DFT results

hybrid DFT (HSE06) gives K2HgSe (Fm-3m) a calculated smallest direct gap of 2.435 eV.
DFT (r2SCAN) gives ordered Mg₀.₅Cd₀.₂₅Zn₀.₂₅O (P4̄m2) (under uniaxial strain of +0.5% in the [001] direction) a calculated smallest direct gap of 1.832 eV.